First-principles data

With PBEsol, we obtain for the band of the bend of OH bonded to Hf and Si (the higher in wavenumber of 2 such; one mode per cell) at the reacting site after the step Ta-O-H* + HfCl4 → Ta-O-HfCl3* + HCl (earlier: TaCl5 binds at O-H and loses Cl as HCl, then H2O replaces the grafted group's Cl with OH, releasing HCl (four times)) on α-cristobalite SiO2(101) surface with 4.9 single silanol groups per nm² (in-plane cell area of 1.6 nm²) (remark: such values missed their lab check in r2SCAN+rVV10; the product may have lower forms) a harmonic wavenumber of 1040 cm-1. With r²SCAN+rVV10, we obtain for the band of the skeletal bend at B bonded to two F and Ir (mixed with the Ir-B stretch of B bonded to two F and Ir; symmetric B-F stretch of F bonded to B; the higher in wavenumber of 2 such; one mode per cell) at the reacting site before the step F* + BF2* → BF3 (earlier: BF3 dissociates at its bond to F) on clean (111) surface of iridium (in-plane cell area of 1.0 nm²) (remark: such values missed their lab check in r2SCAN+rVV10) a harmonic wavenumber of 580 cm-1. Calculations on Nb_Zr-H_i in monoclinic ZrO2 (charge +1, C1 symmetry, local vibrational mode: the highest of 2, mainly a stretch of O-H) with r2SCAN yield a harmonic wavenumber of 3479 cm-1, a harmonic wavenumber (D in place of the defect's H) of 2530 cm-1 and a harmonic wavenumber (¹⁸O in place of ¹⁶O at an O 0.98 Å from the defect's H) of 3468 cm-1. Calculations on the band of the Si-H stretch of SiH bonded to four Si (one mode per cell) at the reacting site before the step H* + H* → H2(g) (at an adatom and the nearest rest atom (Si-H and Ge-H)) on otherwise clean Si(111)-2×2 with adatoms (in-plane cell area of 1.5 nm²) with rev-vdW-DF2 yield a harmonic wavenumber of 2045 cm-1. Calculations on the band of the bend of OH bonded to two Al and Hf (the lower in wavenumber of 2 such; one mode per cell) at the reacting site after the step O-H* + O-Hf(OH)3* → (O)2Hf(OH)2* + H2O (earlier: HfCl4 binds at O-H and loses Cl as HCl, then H2O replaces the grafted group's Cl with OH, releasing HCl (three times)) on hydroxylated α-Al2O3(0001), with 15.3 bridging OH per nm² (1.4 nm² cell) with r²SCAN+rVV10 (remark: such values missed their lab check in r2SCAN+rVV10; the product may have lower forms) yield a harmonic wavenumber of 882 cm-1. With PBEsol, we obtain for the band of the scissor of NH2 bonded to Si (mixed with the scissor of NH2 bonded to Hf; the lower in wavenumber of 2 such; one mode per cell) at the reacting site before the step N-HfCl(NH2)2* + NH3 → N-Hf(NH2)3* + HCl (earlier: HfCl4 binds at N-H and loses Cl as HCl, then NH3 replaces the grafted group's Cl with NH2, releasing HCl (twice)) on (0001)-oriented β-Si3N4 with 6.0 NH2 and 6.0 NH surface species per nm² (in-plane cell area of 1.5 nm²) (remark: such values missed their lab check in r2SCAN+rVV10) a harmonic wavenumber of 1444 cm-1. With PBEsol at r²SCAN's lattice, we obtain for Si on Hf's site next to interstitial O in HfO2 in Pca21 (charge +2, at a 3-fold site of O, C1 symmetry, local vibrational mode: the 3rd highest of 4) (remark: its lab check passed, but had no case like this) a harmonic wavenumber of 842 cm-1. Calculations on C_Si-V_Si in 4H-SiC (4H polytype, charge -2, Cs symmetry, local vibrational mode: the 2nd highest of 4 found about its light atoms, mostly of atoms other than the defect's C, in a phonon gap) with PBEsol at r²SCAN's lattice (remark: its lab check passed, but had no case like this; the ground state's spin is unsure; further local modes may be missing) yield a harmonic wavenumber of 692 cm-1. With r2SCAN, we obtain for a Si_Ge center in alpha-quartz GeO2 in P3121, no. 152 (charge 0, C2 symmetry, local vibrational mode: the 8th highest of 10, in a phonon gap) (remark: its lab check passed, but had no case like this) a harmonic wavenumber of 397 cm-1 and a harmonic wavenumber (³⁰Si in place of ²⁸Si at the defect's Si) of 395 cm-1. With RPBE at r²SCAN's lattice, we obtain for Si_As-V_Ga in GaAs (charge -2, C3v symmetry, local vibrational mode: the only one, 2-fold degenerate) a harmonic wavenumber (64-site cell, one k-point) of 346 cm-1. With r2SCAN, we obtain for B_Mg-Na_Mg in MgO (charge -1, Cs symmetry, local vibrational mode: the 3rd highest of 3) (remark: its lab check passed, but had no case like this; may lie within the host's longitudinal optical band) a harmonic wavenumber of 718 cm-1 and a harmonic wavenumber (¹⁰B in place of ¹¹B at the defect's B) of 736 cm-1. Calculations on B_Ga-Sc_Ga in GaN (charge +1, Cs symmetry, local vibrational mode: the 6th highest of 8, in a phonon gap) with r2SCAN (remark: its lab check passed, but had no case like this) yield a harmonic wavenumber of 440 cm-1 and a harmonic wavenumber (¹⁰B in place of ¹¹B at the defect's B) of 445 cm-1. With r²SCAN+rVV10, we obtain for the band of the skeletal bend at SiH2 bonded to N and O (mixed with the skeletal bend at C bonded to three C and N; rock of CH3 bonded to C; one mode per cell) at the reacting site before the step O-SiH2(NHtBu)* + H2O → O-SiH2(OH)* + tBuNH2 (earlier: SiH2(NHtBu)2 binds at O-H and loses NHtBu as tBuNH2) on amorphous InGaZnO4 with 6.9 OH per nm² (1.2 nm² cell) (remark: such values missed their lab check in r2SCAN+rVV10; one small patch, and a learned potential made the glass) a harmonic wavenumber of 506 cm-1 and a harmonic wavenumber with D in place of H of 445 cm-1. Calculations on N_O-Si_Y in bixbyite Y2O3 (charge +4, C1 symmetry, local vibrational mode: the 6th highest of 6, shared by the defect's N and Si) with r2SCAN (remark: its lab check passed, but had no case like this) yield a harmonic wavenumber of 667 cm-1, a harmonic wavenumber (³⁰Si in place of ²⁸Si at the defect's Si) of 663 cm-1, a harmonic wavenumber (¹⁵N in place of ¹⁴N at the defect's N) of 658 cm-1 and a harmonic wavenumber (¹⁸O in place of ¹⁶O at an O 1.48 Å from the defect's N) of 660 cm-1. Calculations on a loss peak (mostly the antisymmetric deformation of CH3 bonded to N) in the infrared difference spectrum (after less before, reacting groups only, field normal to the surface, 20 cm-1 line width) of the step NMe2* → MeN=CH2* + H* (earlier: NMe2 is adsorbed alone) on bare Mo(110) (1.1 nm² cell) with r²SCAN+rVV10 (remark: such values missed their lab check in r2SCAN+rVV10; the product may have lower forms) yield a harmonic wavenumber of 1478 cm-1. With r²SCAN+rVV10, we obtain for the band of the C-C stretch of CH bonded to two C (mixed with the bend of CH bonded to two C and Co; the highest in wavenumber of 4 such; 2 modes per cell) at the reacting site after the step aniline → NHPh* + H* (aniline dissociates at a bond to H) on clean (0001) surface of cobalt (in-plane cell area of 0.8 nm²) (remark: such values missed their lab check in r2SCAN+rVV10; the product may have lower forms) a harmonic wavenumber (intensity-weighted mean) of 1453 cm-1 and a harmonic wavenumber with D in place of H of 1404 cm-1. With r²SCAN+rVV10, we obtain for a loss peak (mostly the antisymmetric deformation of CH3 bonded to N) in the infrared difference spectrum (after less before, reacting groups only, field normal to the surface, 20 cm-1 line width) of the step NMe2* + H* → HNMe2 (earlier: HNMe2 dissociates at a bond to H) on clean (111) surface of rhodium (in-plane cell area of 1.0 nm²) (remark: such values missed their lab check in r2SCAN+rVV10; the product may have lower forms) a harmonic wavenumber of 1469 cm-1. With rev-vdW-DF2, we obtain for the band of the symmetric Cu-C stretch of C bonded to three Cu and O (mixed with the motion of the slab's own bonds; skeletal bend at Cu bonded to C and 9 Cu; one mode per cell) at the reacting site after the step Mo(CO)6 → Mo(CO)5* + CO* on bare Cu(111) (0.9 nm² cell) (remark: such values missed their lab check in r2SCAN+rVV10; the product may have lower forms) a harmonic wavenumber of 322 cm-1. Calculations on the band of the torsion of SH bonded to Ge (one mode per cell) at the reacting site after the step S-H* + SiMe3(NMe2) → S-SiMe3* + HNMe2 on Ge(100)-(2×1) surface made up of H–Ge–Ge–SH dimers with all SH groups on one side of the row (in-plane cell area of 1.3 nm²) with r²SCAN+rVV10 (remark: the product may have lower forms) yield a harmonic wavenumber of 346 cm-1 and a harmonic wavenumber with D in place of H of 248 cm-1. Calculations on C_N-Sc_Al in AlN (charge +3, C1 symmetry, local vibrational mode: the only one, mainly a stretch of N-C) with RPBE at r²SCAN's lattice yield a harmonic wavenumber of 1118 cm-1.